First-principles data

Task: estimate the r2SCAN+rVV10 result for a Cl atom (bonded to Ta, and to Al of the surface; Cl-Ta 2.72 Å, Cl-surface Al 2.31 Å) of intact adsorbed TaCl5 on amorphous Al2O3 with 7.2 F per nm² (coverage 0.90 per nm²) (remark: one small patch, and a learned potential made the glass; the surface is metastable, as it has a lower form; a bond of the surface opens).
Answer: perpendicular height above the outermost heavy atom of the adsorbate-free substrate -1.2 Å

Task: estimate the r2SCAN+rVV10 result for a Hf atom (bonded to 2 H and 8 C, and to 3 Mo of the surface) of intact adsorbed HfCp2Me2 on bare Mo(110) (coverage 0.89 per nm²) (remark: partly dissociated, with a bond stretched by over 18%; at best metastable, as a reacted form is lower).
Answer: perpendicular height above the outermost heavy atom of the adsorbate-free substrate 2.4 Å

Task: estimate the r2SCAN+rVV10 result for an F atom (bonded to Hf; F-Hf 1.96 Å) of intact adsorbed HfF4 on Si(100)-(2×1) with two Cl atoms per dimer, one at each end (adsorption density 0.85 nm⁻²) (remark: at best metastable, as a reacted form is lower).
Answer: perpendicular height above the outermost heavy atom of the adsorbate-free substrate -0.2 Å

Task: estimate the r2SCAN+rVV10 result for a Cl atom (bonded to Mo, and to Ti of the surface; Cl-Mo 2.61 Å, Cl-surface Ti 2.39 Å) of intact adsorbed MoOCl4 on O/TiN(111) (1 ML in bulk-continuation N sites, 1/3 of the O present as OH) (adsorption density 1.08 nm⁻²) (remark: an idealized termination; a bond of the surface opens).
Answer: perpendicular height above the outermost heavy atom of the adsorbate-free substrate 2.7 Å

Q: What does r2SCAN+rVV10 give for an F atom (bonded to Ga of the surface; F-surface Ga 1.76 Å) of reacted XeF2 (split into Xe (on Zn) and 2 × F (on Ga)) on bare a-InGaZnO₄ (adsorption density 0.86 nm⁻²) (remark: one small patch, and a learned potential made the glass; other products may be lower)?
A: The perpendicular height above the outermost heavy atom of the adsorbate-free substrate is -0.8 Å.

Task: estimate the r2SCAN+rVV10 result for a Zr atom (in Cl3Zr; bonded to 3 Cl, and to 4 Si and 3 Co of the surface) of reacted ZrCl4 (split into Cl3Zr (on Co and Si) and Cl (on Co and Si)) on adsorbate-free (111) surface of CoSi₂ with Si/Co/Si as its top three atomic layers (adsorption density 0.91 nm⁻²) (remark: other products may be lower).
Answer: perpendicular height above the outermost heavy atom of the adsorbate-free substrate 1.6 Å

Q: What does r2SCAN+rVV10 give for an F atom (bonded to C; F-C 1.35 Å; one of 2 alike) of intact adsorbed hexafluorobutadiene on clean Cu(111) surface (adsorption density 1.14 nm⁻²)?
A: The perpendicular height above the outermost heavy atom of the adsorbate-free substrate is 2.4 Å.

Q: What does r2SCAN+rVV10 give for an O atom (in C9H9O3Ru; bonded to C; O-C 1.17 Å; one of 2 alike) of the adsorbed product of the step Ru(dmbd)(CO)3 → C9H9O3Ru* + H* (Ru(dmbd)(CO)3 dissociates at a C-H bond of one of the diene's methyls; dmbd = 2,3-dimethylbutadiene) on clean Pt(111) surface (adsorption density 0.94 nm⁻²) (remark: the program warned about the relaxation's electronic state; the product may have lower forms)?
A: The perpendicular height above the outermost heavy atom of the adsorbate-free substrate is 2.7 Å.

Task: estimate the r2SCAN+rVV10 result for an O atom (bonded to C, and to Ta of the surface; O-C 1.20 Å, O-surface Ta 2.27 Å; one of 2 alike) of intact adsorbed Mo(CO)6 on uncovered, distorted (100) face of TaN in its cubic phase (adsorption density 0.65 nm⁻²) (remark: the thin slab distorts; the surface is metastable, as it has a lower form).
Answer: perpendicular height above the outermost heavy atom of the adsorbate-free substrate 1.6 Å

Task: estimate the r2SCAN+rVV10 result for a Zr atom (in C9H17N2Zr; bonded to 2 N and 5 C, and to 2 O of the surface) of the adsorbed product of the step O-H* + ZrCp(NMe2)3 → O-Zr(C5H5)(NMe2)2* + HNMe2 on (1̄11)-oriented monoclinic ZrO₂ after surface hydroxylation (4.5 × 10¹⁴ OH/cm² in bridging sites) (adsorption density 0.75 nm⁻²) (remark: the product may have lower forms).
Answer: perpendicular height above the outermost heavy atom of the adsorbate-free substrate 1.3 Å

Task: estimate the r2SCAN+rVV10 result for a Cl atom (in Cl3HTa; bonded to Ta; Cl-Ta 2.35 Å; one of 2 alike) of the adsorbed product of the step O-TaCl4* + SiH4 → O-TaHCl3* + SiH3Cl (earlier: TaCl5 binds at O-H and loses Cl as HCl) on silanol-terminated SiO₂ (α-cristobalite, (101) face) with 4.9 single ≡Si–OH sites per nm² (adsorption density 0.61 nm⁻²) (remark: the product may have lower forms).
Answer: perpendicular height above the outermost heavy atom of the adsorbate-free substrate 2.6 Å

Task: estimate the r2SCAN+rVV10 result for an O atom (in C4CrO4; bonded to C; O-C 1.15 Å; one of 3 alike) of reacted Cr(CO)6 (split into C4CrO4 (on Ir) and 2 × CO (on Ir)) on clean Ir(111) surface (adsorption density 0.98 nm⁻²) (remark: other products may be lower).
Answer: perpendicular height above the outermost heavy atom of the adsorbate-free substrate 3.2 Å

Task: estimate the r2SCAN+rVV10 result for an O atom (bonded to C, and to Hf of the surface; O-C 1.27 Å, O-surface Hf 2.19 Å) of intact adsorbed Mo(CO)6 on bare m-HfO₂(1̄11) surface (adsorption density 0.76 nm⁻²).
Answer: perpendicular height above the outermost heavy atom of the adsorbate-free substrate 1.3 Å

Q: What does r2SCAN+rVV10 give for an N atom (in C6H18N3Si; bonded to 2 C and Si; N-C 1.42 to 1.46 Å, N-Si 1.81 Å) of reacted SiH(NMe2)3 (split into C6H18N3Si (on Ru) and H (on Ru)) on bare, unpassivated (110) RuAl (adsorption density 1.00 nm⁻²) (remark: other products may be lower)?
A: The perpendicular height above the outermost heavy atom of the adsorbate-free substrate is 3.1 Å.

Q: What does r2SCAN+rVV10 give for a Cl atom (in Cl3Hf; bonded to Hf; Cl-Hf 2.36 Å) of the adsorbed product of the step O-H* + HfCl4 → O-HfCl3* + HCl on GaAs(110) with one OH on each surface Ga atom and one H on each surface As atom (adsorption density 0.74 nm⁻²) (remark: the surface is metastable, as it has a lower form; the product may have lower forms)?
A: The perpendicular height above the outermost heavy atom of the adsorbate-free substrate is 3.1 Å.

Q: What does r2SCAN+rVV10 give for an F atom (in F5Mo; bonded to Mo; F-Mo 1.88 Å; one of 4 alike) of reacted MoF6 (split into F5Mo (on N) and F (on Si)) on amorphous Si3N4 with 4.3 NH2 and 4.3 NH per nm² (coverage 0.86 per nm²) (remark: one small patch, and a learned potential made the glass; the surface is metastable, as it has a lower form; other products may be lower)?
A: The perpendicular height above the outermost heavy atom of the adsorbate-free substrate is 0.7 Å.

Q: What does r2SCAN+rVV10 give for an F atom (bonded to Mo; F-Mo 1.85 Å) of intact adsorbed MoF6 on bare Rh(111) (coverage 1.01 per nm²)?
A: The perpendicular height above the outermost heavy atom of the adsorbate-free substrate is 2.9 Å.

Q: What does r2SCAN+rVV10 give for a Ru atom (in O3Ru; bonded to 3 O, and to 3 Si and 2 Ni of the surface) of reacted RuO4 (split into O3Ru (on Ni and Si) and O (on Si)) on bare NiSi(010), in the setting Pnma, whose b is the shortest axis (coverage 0.89 per nm²) (remark: the thin slab distorts; the surface is metastable, as it has a lower form; other products may be lower)?
A: The perpendicular height above the outermost heavy atom of the adsorbate-free substrate is 0.6 Å.

Task: estimate the r2SCAN+rVV10 result for an N atom (in C10H31N5Ta, which has no bond to the surface; bonded to 2 C and Ta; N-C 1.45 Å, N-Ta 1.99 Å; one of 3 alike) of reacted Ta(NMe2)5 (turned into C10H31N5Ta (with H from the slab, with no bond to the surface)) on Ru(0001)-(1×1)-H with H in all fcc hollows (adsorption density 0.99 nm⁻²) (remark: other products may be lower).
Answer: perpendicular height above the outermost heavy atom of the adsorbate-free substrate 6.6 Å

Task: estimate the r2SCAN+rVV10 result for an F atom (in F5Mo; bonded to Mo; F-Mo 1.85 Å) of reacted MoF6 (split into F5Mo (on O and Ti) and F (on Ti)) on bare anatase TiO2(101) (coverage 0.86 per nm²) (remark: other products may be lower).
Answer: perpendicular height above the outermost heavy atom of the adsorbate-free substrate 3.2 Å

Task: estimate the r2SCAN+rVV10 result for a Mo atom (in C5MoO5; bonded to 5 C, and to 2 Ni and 2 Al of the surface) of reacted Mo(CO)6 (split into C5MoO5 (on Al and Ni) and CO (on Ni)) on bare NiAl(110) (coverage 1.08 per nm²) (remark: other products may be lower).
Answer: perpendicular height above the outermost heavy atom of the adsorbate-free substrate 2.4 Å

Q: What does r2SCAN+rVV10 give for a Mo atom (in ClMoO2; bonded to 2 O and Cl, and to 2 N and Ga of the surface) of the adsorbed product of the step MoO2Cl2 → MoO2Cl* + Cl* on bare, unpassivated (101̄0) GaN (adsorption density 1.01 nm⁻²) (remark: the product may have lower forms)?
A: The perpendicular height above the outermost heavy atom of the adsorbate-free substrate is 1.4 Å.